[r²SCAN+rVV10//rev-vdW-DF2] HCO adsorbed on Rh(111) precovered with 11.9 F per nm², 1.01 nm² cell (remark: the same calculation in rev-vdW-DF2 missed its lab check on clean surfaces; an adsorbed state may be short-lived; the slab's lower magnetic state isn't used): formation energy (gas-phase references: CH4, H2O, H2) = 2.16 eV, coverage-induced change in adsorption energy from the clean surface (positive if weaker) = 0.88 eV
[PBEsol] wurtzite Zn0.67Mg0.33O with Ga on 8.33% of the cation sites and compensating vacancies on 4.17% of the cation sites, stress-free, one quasi-random Zn26Mg16Ga4O48 cell, uniform polarization reversal through the layered hexagonal structure: half of the polarisation reversal 2P_s along the c-axis = 74.8 μC/cm²
[G0W0@ωB97X-D3(BJ)//ωB97X-D3(BJ)] gaseous Si(NMe2), name: (dimethylamido)silicon (remark: not checked against measurements): binding energy of occupied level 13 counted down from the HOMO, degenerate levels counted once = 23.3 eV, binding energy of occupied level 14 counted down from the HOMO, degenerate levels counted once = 28.2 eV
[PBEsol ΔSCF on r²SCAN+rVV10 geometries] hydroxylated anatase TiO2(001) at a terminal OH coverage of 4.7 nm⁻², C atom (in C11H19O2Ti; bonded to 3 H and O) of the adsorbed product of the step O-Ti(C5Me5)(OMe)2* + H2O → O-Ti(C5Me5)(OH)(OMe)* + MeOH (earlier: Ti(C5Me5)(OMe)3 binds at O-H and loses OMe as MeOH), coverage 0.78 per nm² (remark: its lab check passed, but had no case like this; the real surface's full reconstruction is left out; the product may have lower forms): C 1s BE (vs. E_vac of the adsorbate-free surface, one-point calibration to experiment) = 291.66 eV
[HSE06 ΔSCF on r²SCAN+rVV10 geometries] bare wurtzite ZnO(10-10) surface, C atom (bonded to 2 H, O and C) of intact adsorbed EtOH, coverage 0.75 per nm²: C 1s BE (vs. E_vac of the adsorbate-free surface, one-point calibration to experiment) = 292.11 eV
[LAK on r²SCAN geometries] amorphous In-Ga-Zn oxide (In:Ga:Zn = 2:1:3), Zn atom (bonded to 4 O; 3.69 Å from the defect) at interstitial H (charge -1; as H on metal; nearest metals In at 1.9 Å, In at 2.5 Å, In at 2.5 Å, Zn at 2.5 Å and Ga at 2.7 Å) (remark: such values missed their lab check; a learned potential made the glass; usually not the lowest form at this charge; the sign means little, as η is near 1): ⁶⁷Zn C_Q = -22.3 MHz
[r²SCAN-D4//ωB97X-D3(BJ)] gas-phase dissociative ionization e⁻ + Cu(acac)(PMe3) → Cu(PMe3)⁺ + acac + 2 e⁻, acac: acetylacetonato (remark: not checked against measurements): thermodynamic energy threshold E_thr at 0 K = 9.71 eV
[RPBE] Rh_1 on Ag(111) (remark: the same calculation in r2SCAN+rVV10 missed its lab check on barriers): lowest hopping diffusion barrier = 0.032 eV